[DD-r2SCAN] α-Al2O3 [R-3c], F on O's site next to Ge on Al's site, in its lowest form at each charge (remark: the pair may not be bound; not checked against measurements): P_min (q = +2, E_F at VBM), lowest principal value of the elastic dipole tensor P_ij (P > 0 for expansion) = -1.3 eV, elastic dipole tensor, middle principal component, q = +2, E_F at VBM, positive if the defect expands the lattice = 3.6 eV, largest elastic dipole eigenvalue at charge +2, Fermi energy at the valence-band maximum (positive if the lattice expands) = 17.6 eV
[HSE06 on r2SCAN geometries] non-crystalline In-Zn oxide of metal composition In:Zn = 5:1, O atom (bonded to 3 In at 2.09 to 2.14 Å), quenched structure 5, no defects (remark: such values missed their lab check; a learned potential made the glass): ¹⁷O QCC (C_Q) = 4.96 MHz